{"compound": "complex of one oxygen vacancy and 2 additional hydrogen atoms near the boundary between an amorphous Al2O3 film and bixbyite-phase In2O3(001)", "system": "2.4 Å into the bixbyite In2O3 from interface 1", "method": "HSE06", "remark": "one site in one model; the passivant doesn't stay bonded at the defect; its depth differs with its charge; this method missed its lab check", "isotropic In-115 hyperfine coupling constant of the atom with the largest spin density, charge state +3 [MHz]": 2006.4}
{"compound": "interstitial H near the interface of amorphous HfO2 on amorphous InGaZnO4", "system": "5.4 Å into the amorphous InGaZnO4 from interface 2, bonded to 1 O at charge +1, bonded to 1 O at charge -1", "method": "HSE06", "remark": "one site in one model; the H stays a proton, with its electrons on the stack's own atoms; this method missed its lab check", "isotropic In-115 hyperfine coupling constant of the atom with the largest spin density, charge state 0 [MHz]": 5734.5}
{"compound": "an O vacancy near the interface of amorphous Al2O3 on amorphous InGaZnO4", "system": "1.5 Å into the amorphous InGaZnO4 from interface 1, at a site bonded to 1 Ga + 2 In", "method": "HSE06", "remark": "one site in one model; the carrier is trapped on other atoms nearby; this method missed its lab check", "isotropic In-115 hyperfine coupling constant of the atom with the largest spin density, charge state +1 [MHz]": 6196.1}
{"compound": "As vacancy near the Al2O3/cation-terminated In0.5Ga0.5As(001) interface", "system": "4.8 Å into the In0.5Ga0.5As from interface 2, the lower cation-terminated (001) face of In0.5Ga0.5As against Al2O3, at a site bonded to 2 Ga + 2 In", "method": "HSE06", "remark": "one site in one model; this method missed its lab check", "isotropic In-115 hyperfine coupling constant of the atom with the largest spin density, charge state 0 [MHz]": 4608.0}
{"compound": "an O vacancy near the interface of amorphous Al2O3 on amorphous In3GaZn2O8", "system": "1.4 Å into the amorphous In3GaZn2O8 from interface 2, at a site bonded to 1 Ga + 2 In + 1 Zn", "method": "HSE06", "remark": "one site in one model; this method missed its lab check", "isotropic In-115 hyperfine coupling constant of the atom with the largest spin density, charge state +1 [MHz]": 5701.8}
{"compound": "vacant O site near the boundary between non-crystalline HfO2 and non-crystalline InGa3Zn2O8", "system": "2.5 Å into the amorphous InGa3Zn2O8 from interface 1, at a site bonded to 2 Ga + 1 In", "method": "HSE06", "remark": "one site in one model; this method missed its lab check", "isotropic In-115 hyperfine coupling constant of the atom with the largest spin density, charge state +1 [MHz]": 7172.6}
{"compound": "O-deficient site (V_O) with added Cl close to the a-SiO2/a-InGaZnO4 interface", "system": "1.2 Å into the amorphous InGaZnO4 from interface 2", "method": "HSE06", "remark": "one site in one model; this method missed its lab check", "isotropic In-115 hyperfine coupling constant of the atom with the largest spin density, charge state 0 [MHz]": 9249.7}
{"compound": "vacant O site near the boundary between non-crystalline HfO2 and non-crystalline In3GaZn2O8", "system": "5.5 Å into the amorphous In3GaZn2O8 from interface 2, at a site bonded to 1 Ga + 1 In + 1 Zn", "method": "HSE06", "remark": "one site in one model; this method missed its lab check", "isotropic In-115 hyperfine coupling constant of the atom with the largest spin density, charge state +1 [MHz]": 2553.8}
{"compound": "In on As's site near the interface of Al2O3 on In-terminated InAs(001)", "system": "5.1 Å into the InAs from interface 1, the upper cation-terminated (001) face of InAs against Al2O3, at a site bonded to 4 In", "method": "HSE06", "remark": "one site in one model; this method missed its lab check", "isotropic In-115 hyperfine coupling constant of the atom with the largest spin density, charge state -1 [MHz]": -97.2}